Calculated properties

HSE06 gives the (112̄0) facet of trigonal RbNiInCl₆ [P312] (d_slab = 12.7 Å) a mean distance to the nearest neighbour of 2.483 Å, a distance between the film's outermost nuclei of 12.49 Å and a shortest distance between two atoms of 2.212 Å. r2SCAN predicts that the (0 0 1) facet of orthorhombic lithium superoxide (LiO₂) [Pbca] (d_slab = 11.0 Å) has a mean distance to the nearest neighbour of 1.551 Å, a distance between the film's outermost nuclei of 9.864 Å and a shortest distance between two atoms of 1.332 Å. r2SCAN gives the (112̄0) facet of rhombohedral CaCu₂Al [R3m] (d_slab = 10.4 Å) a mean distance to the nearest neighbour of 2.552 Å, a distance between the film's outermost nuclei of 8.431 Å and a shortest distance between two atoms of 2.378 Å. r2SCAN gives the (1 0 0) facet of monoclinic Fe₅Ga [C2/m] (d_slab = 10.3 Å) a mean distance to the nearest neighbour of 2.412 Å, a distance between the film's outermost nuclei of 9.170 Å and a shortest distance between two atoms of 2.293 Å. r2SCAN gives the (112̄0) facet of trigonal SrInAlGe₂ [P3m1] (d_slab = 4.4 Å) a mean distance to the nearest neighbour of 2.686 Å, a distance between the film's outermost nuclei of 2.741 Å and a shortest distance between two atoms of 2.536 Å. PBEsol predicts that the (101̄0) facet of rhombohedral InSnBr₃ [R3̄] (d_slab = 4.5 Å) has a mean distance to the nearest neighbour of 2.784 Å, a distance between the film's outermost nuclei of 3.016 Å and a shortest distance between two atoms of 2.645 Å. r2SCAN predicts that the (100) surface of SrMgAgSn2 [I-4m2] (13.8 Å film) has a mean distance to the nearest neighbour of 2.939 Å, a distance between the film's outermost nuclei of 12.18 Å and a shortest distance between two atoms of 2.768 Å. PBEsol predicts that the (1 1 0) facet of tetragonal RuCoCu₂ [P4/mmm] (d_slab = 3.5 Å) has a mean distance to the nearest neighbour of 2.356 Å, a distance between the film's outermost nuclei of 1.781 Å and a shortest distance between two atoms of 2.258 Å. PBEsol gives a (100) thin film of Zn₂In₃ (ca. 11 Å thick, outermost indium exchanged for aluminum) a mean distance to the nearest neighbour of 2.716 Å, a height between the outermost atoms of 8.853 Å and a distance from a replaced site to the nearest atom of the rest of the film of 2.700 Å. r2SCAN predicts that the (1 0 0) facet of orthorhombic Nb₂CuSi₂ [Immm] (d_slab = 7.3 Å) has a mean distance to the nearest neighbour of 2.437 Å, a distance between the film's outermost nuclei of 5.715 Å and a shortest distance between two atoms of 2.282 Å. HSE06 predicts that the (0 1 0) facet of monoclinic manganese gallium oxide (MnGa₂O₄) [C2/m] (d_slab = 7.5 Å) (remark: not the ground state) has a mean distance to the nearest neighbour of 1.873 Å, a distance between the film's outermost nuclei of 6.303 Å and a shortest distance between two atoms of 1.767 Å. r2SCAN predicts that the (101̄0) facet of hexagonal Zr₂NiP₂ [P6₃/mmc] (d_slab = 6.5 Å) has a mean distance to the nearest neighbour of 2.387 Å, a distance between the film's outermost nuclei of 5.144 Å and a shortest distance between two atoms of 2.065 Å. HSE06 predicts that the (11-20) surface of Mg2Cd3S4Se [R3m] (4.1 Å film) has a mean distance to the nearest neighbour of 2.422 Å, a distance between the film's outermost nuclei of 2.392 Å and a shortest distance between two atoms of 2.355 Å. r2SCAN predicts that the (001) surface of Rb2HgGeSe4 [I-42m] (13.8 Å film) has a mean distance to the nearest neighbour of 2.657 Å, a distance between the film's outermost nuclei of 13.61 Å and a shortest distance between two atoms of 2.324 Å. r2SCAN predicts that the (010) surface of La3Rh4Ga2 [C2/m] (6.3 Å film) has a mean distance to the nearest neighbour of 2.543 Å, a distance between the film's outermost nuclei of 4.607 Å and a shortest distance between two atoms of 2.409 Å. r2SCAN predicts that the (112̄0) facet of rhombohedral BaPd₂Au [R3̄m] (d_slab = 6.9 Å) has a mean distance to the nearest neighbour of 2.763 Å, a distance between the film's outermost nuclei of 4.770 Å and a shortest distance between two atoms of 2.672 Å. PBEsol predicts that the (101̄1) facet of rhombohedral In₆Al₇ [R3̄m] (d_slab = 14.3 Å) has a mean distance to the nearest neighbour of 2.898 Å, a distance between the film's outermost nuclei of 13.80 Å and a shortest distance between two atoms of 2.743 Å. PBEsol gives the (112̄0) facet of hexagonal MnRhAs [P6₃mc] (d_slab = 6.0 Å) a mean distance to the nearest neighbour of 2.444 Å, a distance between the film's outermost nuclei of 4.401 Å and a shortest distance between two atoms of 2.362 Å. r2SCAN gives the (1 0 0) facet of orthorhombic PdCu₅ [Cmmm] (d_slab = 3.7 Å) a mean distance to the nearest neighbour of 2.466 Å, a distance between the film's outermost nuclei of 2.121 Å and a shortest distance between two atoms of 2.435 Å. r2SCAN predicts that the (0 1 0) facet of orthorhombic VW₂GeSi₅ [Fmm2] (d_slab = 20.4 Å) has a mean distance to the nearest neighbour of 2.547 Å, a distance between the film's outermost nuclei of 18.31 Å and a shortest distance between two atoms of 2.474 Å. r2SCAN predicts that the (10-10) surface of PbCdSe2 [P63mc] (7.3 Å film) has a mean distance to the nearest neighbour of 2.700 Å, a distance between the film's outermost nuclei of 8.110 Å and a shortest distance between two atoms of 2.539 Å. r2SCAN gives the (010) surface of CaY5Se6 [C2/m] (18.1 Å film) a mean distance to the nearest neighbour of 2.846 Å, a distance between the film's outermost nuclei of 16.61 Å and a shortest distance between two atoms of 2.765 Å. PBEsol predicts that the (1 0 0) facet of monoclinic IrRh₂Co₄ [C2/m] (d_slab = 8.5 Å) has a mean distance to the nearest neighbour of 2.465 Å, a distance between the film's outermost nuclei of 7.650 Å and a shortest distance between two atoms of 2.382 Å. r2SCAN gives the (110) surface of Zr4CoGa [P4/mcc] (9.2 Å film) a mean distance to the nearest neighbour of 2.650 Å, a distance between the film's outermost nuclei of 8.333 Å and a shortest distance between two atoms of 2.426 Å. r2SCAN predicts that the (10-11) surface of Pt4Cu [R-3m] (9.4 Å film) has a mean distance to the nearest neighbour of 2.617 Å, a distance between the film's outermost nuclei of 8.782 Å and a shortest distance between two atoms of 2.562 Å. r2SCAN predicts that the (1 0 0) facet of orthorhombic TiNi₂Cu [Pmmn] (d_slab = 4.2 Å) has a mean distance to the nearest neighbour of 2.402 Å, a distance between the film's outermost nuclei of 2.215 Å and a shortest distance between two atoms of 2.367 Å. r2SCAN predicts that the (100) surface of Mo8Cr [I4/mmm] (9.3 Å film) has a mean distance to the nearest neighbour of 2.571 Å, a distance between the film's outermost nuclei of 7.496 Å and a shortest distance between two atoms of 2.462 Å. r2SCAN gives the (0 0 1) facet of orthorhombic SrIrO₃ (d_slab = 11.0 Å) a mean distance to the nearest neighbour of 2.019 Å, a distance between the film's outermost nuclei of 11.00 Å and a shortest distance between two atoms of 1.783 Å. r2SCAN predicts that the (11-20) surface of Fe5Pt [R-3m] (7.7 Å film) (remark: not the ground state) has a mean distance to the nearest neighbour of 2.395 Å, a distance between the film's outermost nuclei of 6.034 Å and a shortest distance between two atoms of 2.383 Å. HSE06 gives the (0 1 0) facet of orthorhombic CdZn₄Se₄Te [Imm2] (d_slab = 4.1 Å) a mean distance to the nearest neighbour of 2.429 Å, a distance between the film's outermost nuclei of 3.263 Å and a shortest distance between two atoms of 2.379 Å. PBEsol predicts that a (100) thin film of Ti₂Pd₂In (~11 Å thick, indexed on the ordered crystal's axes, outermost Pd replaced by Cu) has a mean distance to the nearest neighbour of 2.628 Å, a height between the outermost atoms of 9.290 Å and a distance from a replaced site to the nearest atom of the rest of the film of 2.580 Å. PBEsol gives a (101) film of LaPdBi2 (about 8 Å thick (on the ordered crystal's own axes), with Sb for the outermost Bi) a mean distance to the nearest neighbour of 2.859 Å, a height between the outermost atoms of 7.554 Å and a distance from a replaced site to the nearest atom of the rest of the film of 2.627 Å.